Simulation summary

Formula & System & Theory & Remark & Result \\
\hline
reaction Mo(C6H6)* → Mo(cyclo[CCHCHCHCHCH])* + H* on Mo(111) & - & harmonic transition-state theory on optB88-vdW//rev-vdW-DF2 & the same calculation in rev-vdW-DF2 missed its lab check on barriers & log₁₀ of the forward rate constant kf (s⁻¹) at 200 °C 4.6; log₁₀ of the forward rate constant kf (s⁻¹) at 300 °C 5.9; log₁₀ of the forward rate constant kf (s⁻¹) at 400 °C 6.9; log₁₀(k_−1/s⁻¹), reverse step, per site with θ = 1 for each reacting adsorbate, T = 300 °C 4.5 \\
CH2C(O)CHC(CH2)O* → CH2C(O)CHC(CH)O* + H* on Rh(111) & - & harmonic transition-state theory on optB88-vdW//rev-vdW-DF2 & the same calculation in rev-vdW-DF2 missed its lab check on barriers & log₁₀ of the forward rate constant kf (s⁻¹) at 200 °C 2.4; log₁₀ of the forward rate constant kf (s⁻¹) at 300 °C 4.4; log₁₀ of the forward rate constant kf (s⁻¹) at 400 °C 5.8; log₁₀(k_−1/s⁻¹), reverse step, per site with θ = 1 for each reacting adsorbate, T = 300 °C 7.8 \\
elementary step CH3C(CH)C(CH2)(CH3)O* + O* → CH3C(C)C(CH2)(CH3)O* + OH* on Ru(0001) & - & harmonic transition-state theory on r²SCAN+rVV10//rev-vdW-DF2 & the same calculation in rev-vdW-DF2 missed its lab check on barriers & 200 °C forward rate constant per site at unit coverages, log10(k/s⁻¹) -1.5; 300 °C forward rate constant per site at unit coverages, log10(k/s⁻¹) 1.1; 400 °C forward rate constant per site at unit coverages, log10(k/s⁻¹) 3.0; log₁₀(k_−1/s⁻¹), reverse step, per site with θ = 1 for each reacting adsorbate, T = 300 °C 2.6 \\
scission of AlH(CH3)2F* into AlH(CH3)2* and F* on γ-TiAl(110) terminated by Al & - & harmonic transition-state theory on RPBE//rev-vdW-DF2 & - & log₁₀ of the forward rate constant kf (s⁻¹) at 200 °C 4.4; log₁₀ of the forward rate constant kf (s⁻¹) at 300 °C 5.7; log₁₀ of the forward rate constant kf (s⁻¹) at 400 °C 6.5; log₁₀(k_−1/s⁻¹), reverse step, per site with θ = 1 for each reacting adsorbate, T = 300 °C 11.4 \\
MeC(NMe)2* + N2H4* → MeC(NMe)(NHMe)* + NH2NH* on Ir(111) & HMe-amd: N,N'-dimethylacetamidine, Me-amd: N,N'-dimethylacetamidinate & harmonic transition-state theory on rev-vdW-DF2 & this method missed its lab check on barriers; the barrier may be too low, as DFT didn't follow the whole path & 200 °C forward rate constant per site at unit coverages, log10(k/s⁻¹) 6.2; 300 °C forward rate constant per site at unit coverages, log10(k/s⁻¹) 7.2; 400 °C forward rate constant per site at unit coverages, log10(k/s⁻¹) 7.9; log₁₀(k_−1/s⁻¹), reverse step, per site with θ = 1 for each reacting adsorbate, T = 300 °C 7.6 \\
the reaction Ta(NH)F4* → Ta(HF)NF3* on N-terminated ε-TaN(10-11) & - & harmonic transition-state theory on rev-vdW-DF2 & this method missed its lab check on barriers & log₁₀ of the forward rate constant kf (s⁻¹) at 200 °C -2.1; log₁₀ of the forward rate constant kf (s⁻¹) at 300 °C 0.7; log₁₀ of the forward rate constant kf (s⁻¹) at 400 °C 2.7; base-10 logarithm of the reverse reaction rate constant in s⁻¹ at 300 °C 8.8 \\
HCHO* dissociation to CH2* + O* on Si-terminated RhSi(011), a MnP-type structure indexed with b < a < c & - & harmonic transition-state theory on RPBE//rev-vdW-DF2 & - & log₁₀ of the forward rate constant kf (s⁻¹) at 200 °C 0.9; log₁₀ of the forward rate constant kf (s⁻¹) at 300 °C 3.1; log₁₀ of the forward rate constant kf (s⁻¹) at 400 °C 4.7; log₁₀(k_−1/s⁻¹), reverse step, per site with θ = 1 for each reacting adsorbate, T = 300 °C 5.6; log10 γ at 300 °C, γ = reaction probability per gas-surface collision -6.4 \\
surface reaction CH3CH(ad) → CH3(ad) + CH(ad) on Si-terminated MoSi2(10-11) (hexagonal phase) & - & harmonic transition-state theory on rev-vdW-DF2 & this method missed its lab check on barriers & log₁₀ of the forward rate constant kf (s⁻¹) at 200 °C -5.2; log₁₀ of the forward rate constant kf (s⁻¹) at 300 °C -2.0; log₁₀ of the forward rate constant kf (s⁻¹) at 400 °C 0.2; log₁₀(k_−1/s⁻¹), reverse step, per site with θ = 1 for each reacting adsorbate, T = 300 °C -3.2 \\
formation of MoO2NBr* and H* from MoO2(NH)Br* on the Mo/N-terminated β-Mo2N(001) slab & - & harmonic transition-state theory on rev-vdW-DF2 & this method missed its lab check on barriers; the program warned about an electronic state & log₁₀ of the forward rate constant kf (s⁻¹) at 200 °C -2.3; log₁₀ of the forward rate constant kf (s⁻¹) at 300 °C 0.4; log₁₀ of the forward rate constant kf (s⁻¹) at 400 °C 2.4 \\